## Sr2CaMoO6 in Fm-3m, at 1.5 GPa
DFT-PBEsol results
lowest q = 0 optical phonon frequency ν_opt (minus sign if imaginary): -186.9 cm⁻¹

## CaCdGeSe3 in P-6
PET-OMat-S (machine-learned potential) results
lowest q = 0 optical phonon frequency ν_opt (minus sign if imaginary): -133.1 cm⁻¹

## MgSiN2 in P3m1, trigonal, under an applied pressure of 12 GPa
SCAN results
lowest q = 0 optical phonon frequency ν_opt (minus sign if imaginary): 210.1 cm⁻¹

## Fe6CuSn4 in R-3m, rhombohedral
PET-OMat-S (machine-learned potential) results
lowest q = 0 optical phonon frequency ν_opt (minus sign if imaginary): -90.69 cm⁻¹

## ordered Ta0.5Nb0.5P in P-6m2, hexagonal
DFT-PBE results
lowest q = 0 optical phonon frequency ν_opt (minus sign if imaginary): 182.8 cm⁻¹

## KSn2 in Fd-3m, cubic
SevenNet-0 (machine-learned potential) results
lowest q = 0 optical phonon frequency ν_opt (minus sign if imaginary): -55.41 cm⁻¹

## Ga2AlAs2Sb in I-4m2, tetragonal, +1% isotropic strain within the (001) plane
PBEsol+D3(BJ) results
lowest q = 0 optical phonon frequency ν_opt (minus sign if imaginary): 55.86 cm⁻¹

## Cs2RbBiF6 in Fm-3m, cubic, in the Cs2RbYF6 lattice
DFT-PBE results
lowest q = 0 optical phonon frequency ν_opt (minus sign if imaginary): -85.68 cm⁻¹

## PbFe2HfO6 in R3, rhombohedral
PET-OMat-S (machine-learned potential) results
lowest q = 0 optical phonon frequency ν_opt (minus sign if imaginary): 76.78 cm⁻¹

## Al2AsBi in P3m1, trigonal
DFT-r2SCAN results
lowest q = 0 optical phonon frequency ν_opt (minus sign if imaginary): 31.32 cm⁻¹

## ordered MoS0.5SeTe0.5 in P3m1, trigonal
PBE+D3(BJ) results
lowest q = 0 optical phonon frequency ν_opt (minus sign if imaginary): 31.66 cm⁻¹

## InTe, sheet, on the lattice of InSe
DFT-PBE results
lowest q = 0 optical phonon frequency ν_opt (minus sign if imaginary): 29.59 cm⁻¹

## SrAl2SnO6 in I-42m, tetragonal
SevenNet-l3i5 (machine-learned potential) results
lowest q = 0 optical phonon frequency ν_opt (minus sign if imaginary): -205.7 cm⁻¹

## In2Ga2N3As in R3m, rhombohedral
PET-OMat-S (machine-learned potential) results
lowest q = 0 optical phonon frequency ν_opt (minus sign if imaginary): 31.38 cm⁻¹

## AgO in P4_2/mmc, tetragonal, -0.8% isotropic strain within the (001) plane
DFT-PBE results
lowest q = 0 optical phonon frequency ν_opt (minus sign if imaginary): 110.8 cm⁻¹

## Li2SnN2 in P-3m1, trigonal
DFT-PBEsol results
lowest q = 0 optical phonon frequency ν_opt (minus sign if imaginary): 255.1 cm⁻¹
average high-frequency dielectric constant: 6.271
orientationally averaged refractive index in the long-wavelength limit: 2.504
ne − no: -0.306

## ScAlO3 in Pm-3m, cubic
DFT (LDA) results
lowest q = 0 optical phonon frequency ν_opt (minus sign if imaginary): -265.8 cm⁻¹

## Si in Ia-3, cubic
PET-MAD-S 1.6 (machine-learned potential) results
lowest q = 0 optical phonon frequency ν_opt (minus sign if imaginary): 176.4 cm⁻¹

## rhombohedral GeSe in R3m
DFT-PBEsol results
lowest q = 0 optical phonon frequency ν_opt (minus sign if imaginary): 76.36 cm⁻¹

## NbSiC2 in R3m, rhombohedral
DFT-PBEsol results
lowest q = 0 optical phonon frequency ν_opt (minus sign if imaginary): 136.7 cm⁻¹

## half-Heusler YPtBi
SevenNet-0 (machine-learned potential) results
lowest q = 0 optical phonon frequency ν_opt (minus sign if imaginary): 102.2 cm⁻¹

## TiO2 in P42/nmc
PET-OMAD-S (machine-learned potential) results
lowest q = 0 optical phonon frequency ν_opt (minus sign if imaginary): -94.70 cm⁻¹

## NiAs2 in C2/c, monoclinic
PET-OMat-S (machine-learned potential) results
lowest q = 0 optical phonon frequency ν_opt (minus sign if imaginary): 44.25 cm⁻¹

## Pb2CuWO6 in I4/m, tetragonal
PET-OMat-S (machine-learned potential) results
lowest q = 0 optical phonon frequency ν_opt (minus sign if imaginary): -75.66 cm⁻¹

## ZnSnPSb in Pmm2
DFT-PBE results
lowest q = 0 optical phonon frequency ν_opt (minus sign if imaginary): -70.41 cm⁻¹

## CuCd2GaS4 in I-42m, tetragonal, -3.6% isotropic strain within the (100) plane
DFT-PBE results
lowest q = 0 optical phonon frequency ν_opt (minus sign if imaginary): 58.10 cm⁻¹

## VNbCSi in R3m, rhombohedral
PET-MAD-S 1.6 (machine-learned potential) results
lowest q = 0 optical phonon frequency ν_opt (minus sign if imaginary): 189.0 cm⁻¹

## PbHg3Se2Te2 in Cm, monoclinic
MACE-MPA-0 (machine-learned potential) results
lowest q = 0 optical phonon frequency ν_opt (minus sign if imaginary): 11.45 cm⁻¹

## ordered PbTe0.5S0.5 in P-4m2, tetragonal
BLYP results
lowest q = 0 optical phonon frequency ν_opt (minus sign if imaginary): 26.49 cm⁻¹

## Sn5C3 in P-43m
DFT-PBE results
lowest q = 0 optical phonon frequency ν_opt (minus sign if imaginary): 69.63 cm⁻¹

## Te-I
PBEsol+D3(BJ) results
lowest q = 0 optical phonon frequency ν_opt (minus sign if imaginary): 80.12 cm⁻¹

## AlBNSb in P-6m2, hexagonal
DFT (LDA) results
lowest q = 0 optical phonon frequency ν_opt (minus sign if imaginary): -234.7 cm⁻¹